r2SCAN on r2SCAN+rVV10 geometries gives a free-standing (011) film of 8 cation layers cut from polar orthorhombic (Pca21) Hf0.5Zr0.5O2 (polar axis c, Hf and Zr in alternate planes, 1×2 cell, with 3 × (F⁻ added on the positive face and O replaced by F on the negative face) per 75 Å² cell) (remark: not checked against measurements; includes the effect of the field from its faces' net charge) a surface excess energy per unit area, averaged over the top and bottom surfaces and referenced to the crystal and free HF and H$_2$O at 0 K of 0.712 J m⁻² and an energy with respect to the bulk monoclinic (P21/c) phase and isolated HF and H$_2$O molecules at 0 K of 262.9 meV per cation.